Calculated properties

We ran rev-vdW-DF2 on the CH3N(C)CH2CN(CH3)CH3 adsorbate on Ni(111) (remark: this method missed its lab check) and found that its ΔE_form with CH4, NH3 and H2 gases as the energy reference is 5.82 eV.